Within r2SCAN, V2IrPt5 [Amm2] is found to have a ΔHf of -0.47 eV atom⁻¹.
MgRhCu [Imma, orthorhombic] was studied in r2SCAN, where its ΔHf equals -0.23 eV atom⁻¹.
Ni₂CoSe₄ [Imma, orthorhombic] was studied in r2SCAN, where its ΔHf equals -0.38 eV atom⁻¹.
Within r2SCAN, AuRhO₂ [P6₃/mmc, hexagonal] is found to have a ΔHf of -0.66 eV atom⁻¹.
Within r2SCAN+rVV10, Y₄BiAs₂Te [P2/m, monoclinic] is found to have a ΔHf of -1.63 eV atom⁻¹.
BaYMnS₄ [P1̄, triclinic] was studied in r2SCAN, where its ΔHf equals -1.84 eV atom⁻¹.
KPdF₅ [C2/c, monoclinic] was studied in r2SCAN, where its ΔHf equals -1.98 eV atom⁻¹.
TiVRu [P3m1, trigonal] was studied in r2SCAN, where its ΔHf equals -0.49 eV atom⁻¹.
RbMnVI₆ [C2, monoclinic] was studied in r2SCAN+U+rVV10, where its ΔHf equals -0.88 eV atom⁻¹.
Within r2SCAN, LaPrO₂Te [I4mm, tetragonal] is found to have a ΔHf of -3.22 eV atom⁻¹.
Within r2SCAN+rVV10, NaSbTeS [R3m, rhombohedral] is found to have a ΔHf of -0.63 eV atom⁻¹.
Within r2SCAN, V₆AlP [Pm3̄, cubic] is found to have a ΔHf of -0.43 eV atom⁻¹.